First-principles data

At the r2SCAN with HSE06 band edges level, an interstitial chlorine atom (Cl_{i}) in 3C-SiC (dopant-favourable growth limit, μ_Cl − μ_Cl(elemental) = -1.65 eV) (remark: a lower state may be missing; not checked against measurements) shows a formation energy at the VBM for charge state +1 of 8.77 eV, a formation energy at the VBM for charge state 0 of 10.91 eV and a defect formation enthalpy with the Fermi energy at midgap of 9.89 eV.
According to r2SCAN meta-GGA, a Zn atom (neighbours O at 1.96, 1.96 and 2.08 Å; H at 1.67 Å; nearest metal Zn at 2.76 Å; 1.67 Å from the defect) at an O vacancy holding two H (charge +2; as one H on metal and a hydroxyl; the missing O was bonded to 1 In and 3 Zn; nearest metals Zn at 2.0 Å, Zn at 2.3 Å, Zn at 2.4 Å, In at 2.4 Å and Zn at 3.2 Å) in amorphous In-Zn oxide (In:Zn = 1:3) (remark: not checked against measurements; a learned potential made the glass; without the cell's charged background, about 0.2 eV higher per unit of positive charge; with the core hole its sign may differ) has an initial-state Zn 1s binding energy relative to the average for zinc in the defect-free film of 0.82 eV and an initial-state Zn 1s core-level binding energy shift relative to the same atom in the defect-free structure of 0.69 eV.
According to DFT (PBEsol), an interstitial lithium atom (Li_{i}) in β-Ga2O3 (space group C2/m, #12) (at the global minimum of its migration energy profile) (remark: not checked against measurements) has a minimum eigenvalue of the elastic dipole tensor P(q = +1), electron chemical potential at the VBM (positive for a defect that expands the host) of 1.3 eV, an intermediate principal component of the defect elastic dipole in charge state +1, Fermi energy at the valence-band maximum, positive for a defect that expands the host of 4.7 eV and a most positive principal value of the elastic dipole tensor for charge state +1, Fermi level pinned at the VBM (positive for an expansive defect) of 10.5 eV.
At the r2SCAN meta-GGA level, N on O's site in amorphous Ga-Zn oxide (Ga:Zn = 1:1) (at an O site originally bonded to Ga at 1.83 Å, Zn at 1.97 Å, Zn at 2.07 Å, Zn at 2.31 Å, Fermi level at the conduction band minimum, against ½N2 and ½O2) (remark: a learned potential made the glass; not checked against measurements, and a related check on crystals missed; a single hole may be bound too weakly; one site in one model) shows an E^f (q = 0) of 4.60 eV.